Crystal & Space group & Method & Calculated band gap [eV] \\
\hline
tetragonal Ti-Cu compound Ti$_5$Cu$_3$ & P$\bar{4}$m2, tetragonal & vdW-DF & 0.0 \\